Calculated properties

When a free-standing 2.2 nm thick (100) film of TaN [Fm-3m] (10 atomic layers) is calculated with PBEsol on rescaled r2SCAN geometries (remark: this method missed its lab check on elements' work functions), the work function Φ is 3.24 eV.

We ran r2SCAN+rVV10 on the reaction Si-H* + Zr(NEtMe)4 → Si-Zr(NEtMe)3* + HNEtMe (ligand exchange on a hydrogen-ended surface) on (2×1) dimer reconstruction of silicon (100) bearing one chemisorbed hydrogen atom on each dimer atom (periodic cell with a 1.18 nm² cross section) (remark: crowded by its periodic images; the saddle covers only part of the step) and found that its ΔE_ZPE for the forward barrier from the adsorbed state is -0.04 eV and its ZPE correction to the TS energy (relative to separated reactants) is -0.04 eV.

We ran r2SCAN ΔSCF on r2SCAN+rVV10 geometries on a Hf atom (bonded to 4 N) of intact adsorbed Hf(NEtMe)4 on bare NiSi(010), in the setting Pnma, whose b is the shortest axis (coverage 0.44 per nm²) (remark: its lab check passed, but had no case like this; the thin slab distorts; the surface is metastable, as it has a lower form; its calibration, in a metal, may not carry over; less sure for a transition metal in a compound) and found that its Hf 4f7/2 binding energy (referenced to the Fermi level, calibrated to one measured line) is 16.41 eV.

We ran ωB97M-V/SMD//B3LYP-D4 on InCl2(H2O)-OIn(OH)2(H2O)(aq) (starting species, no attack yet on the dash-marked bond) and found that its Wiberg bond index of the In–O bond to the leaving group is 0.41, its q_IAO(central In) is 1.39 e, its IAO-derived partial atomic charge on the O being displaced is -0.90 e, its highest occupied molecular orbital (HOMO) energy is -10.834 eV and its LUMO level (possibly a diffuse orbital) is -0.277 eV.

We ran DFT (PBEsol) on the band of the bend of OH bonded to Al and Si (the higher in wavenumber of 2 such; one mode per cell) at the reacting site after the step O-SiMe3* + AlMe3 → O-AlMe2* + SiMe4 (earlier: SiMe3(NMe2) binds at O-H and loses NMe2 as HNMe2) on hydroxylated α-cristobalite SiO2(101) (single silanols, 4.9 OH/nm²) (lateral cell size 1.6 nm²) (remark: not checked against measurements; the product may have lower forms) and found that its absolute IR intensity A per cell (E-field perpendicular to the surface) is 76 km/mol.

We ran HSE06 on r2SCAN geometries on a Zn atom (bonded to 4 O; 3.87 Å from the defect) at an O vacancy holding one H (charge +1; as H on metal; the missing O was bonded to 2 In, 1 Ga and 1 Zn; nearest metals Ga at 1.6 Å, Zn at 2.1 Å, In at 2.4 Å, In at 2.5 Å and Ga at 3.2 Å) in amorphous indium gallium zinc oxide with an atomic ratio of In:Ga:Zn = 4:1:1 (remark: such values missed their lab check; a learned potential made the glass) and found that its QCC C_Q for Zn-67 is -21.3 MHz.

When a v_N-v_Al pair in wurtzite aluminum nitride (overall spin moment 1 μB when the defect charge is +1, 0 μB when it is 0, metastable arrangement when it is 0) is calculated with HISS (remark: such values missed their lab check), the energy released on relaxing charge state +1 from the equilibrium geometry of charge state 0 to its own is 0.88 eV, the electron–phonon coupling strength (Huang–Rhys factor) in charge state +1, from the geometry of charge state 0 is 13, the ħΩ (charge +1, +1/0 configuration coordinate) is 60 meV, the energy released on relaxing charge state 0 from the equilibrium geometry of charge state +1 to its own is 0.92 eV, the electron–phonon coupling strength (Huang–Rhys factor) in charge state 0, from the geometry of charge state +1 is 13 and the ħΩ (charge 0, +1/0 configuration coordinate) is 64 meV.

We ran HSE06-D3(BJ)//r2SCAN+rVV10 on the ligand transfer F* + TiCl4 → Cl* + TiFCl3, which hands Cl to the added Al atom (originally bonded to 5 F; already with 2 Cl in place of as many F) on α-AlF3(01-12) carrying one AlF3 adspecies (lateral cell area of 1.92 nm²) (remark: not checked against measurements; a state may be metastable) and found that its overall reaction energy for the lowest-energy surface structure found, separated reactants to separated products is 0.18 eV.

When gaseous Sc(OAc)3⁺ (doublet, rearranged, cation of: tris(acetato)scandium) is calculated with ωB97X-D3(BJ), the closest Sc-O distance is 2.029 Å.

We ran rev-vdW-DF2 on the reaction Al(C2H5)Br2* → Al(C2H5)Br* + Br* on Al-terminated D023-ZrAl3(110) (remark: this method puts whole depositions too far uphill) and found that its ΔE_rxn (species adsorbed separately) is -0.08 eV.

When an O atom (neighbours Ga at 1.88 Å (which has 4 O), Ga at 1.88 Å (4 O), Ga at 1.89 Å (5 O)) in amorphous In-Ga-Zn oxide (In:Ga:Zn = 2:3:1) (defect-free, quenched sample 3, 1 eV broadening, energy scale calibrated to ZnO's measured peak) is calculated with r2SCAN with a full core hole (remark: such values missed their lab check; a learned potential made the glass), the O K-edge XANES onset energy at σ = 0.25 Mb is 532.79 eV, the normalized first moment of the O K-edge XAS spectrum over 528–548 eV is 538.86 eV, the energy position of peak 1 of 2 in the O K-edge X-ray absorption near-edge structure is 535.1 eV and the O K-edge XAS peak position (peak 2 of 2) is 537.2 eV.

When a C atom (bonded to 2 H, C and I) of intact adsorbed EtI on pristine tungsten (110) substrate (at a coverage of 0.88/nm²) is calculated with r2SCAN+rVV10 (remark: at best metastable, as a reacted form is lower), the d(C–H) is 1.09 Å, the C–C bond length is 1.50 Å, the d(C–I) is 2.26 Å and the vertical distance above the highest heavy atom of the adsorbate-free surface is 3.5 Å.

We ran RPBE//r2SCAN+rVV10 on the reaction WF6 → WF5* + F* (dissociative adsorption) on bare monoclinic HfO2(-111) (1.31 nm² slab cell) (remark: r2SCAN+rVV10 missed its lab check on barriers) and found that its forward reaction barrier from the adsorbed state is 0.27 eV, its saddle-point energy relative to the separated reactants is -0.52 eV and its energy barrier of the reverse step is 0.46 eV.

When F⁻-induced Si–O bond scission in the SiO2 model cluster Si(OH)2F-OSi(OH)3 in water (4 additional explicit water molecules, 1 M etchant, associative mechanism) is calculated with PBE0-D3(BJ)/SMD//B3LYP-D4 (remark: this method missed its lab check), the maximum Gibbs energy rise from the reactants or any minimum to a later transition state at 25 °C is 65.7 kJ/mol and the log10 of the pseudo-first-order Eyring rate constant per bond in s⁻¹ at 25 °C and 1 mol/L etchant is 1.3.

When the aqueous cleavage of the Si-Sb bond of SiH2(OH)-SbH2 (a cluster model of antimony-doped silicon) by water (helped by NH3) (3 additional explicit water molecules, 1 M etchant, associative mechanism) is calculated with r2SCAN-D4/SMD//B3LYP-D4 (remark: this method missed its lab check; the change with temperature is unreliable), the log10 of the pseudo-first-order Eyring rate constant per bond in s⁻¹ at 80 °C and 1 mol/L etchant is 4.5.

We ran r2SCAN+rVV10 on a surface Si atom (bonded to 3 N, and to C of the adsorbate; 0.2 Å below the adsorbate-free surface's top heavy atom; one of 2 alike) beside adsorbed MgCp2 (with a ligand detached from its metal) on clean β-Si3N4(0001) surface (at a coverage of 0.67/nm²) (remark: the surface is metastable, as it has a lower form; partly dissociated, with a bond stretched by over 18%; at best metastable, as a reacted form is lower) and found that its minimum bond distance r_min(Si–N) is 1.62 Å, its largest bond length d(Si–N) is 1.84 Å and its surface–adsorbate Si–C bond length is 1.93 Å.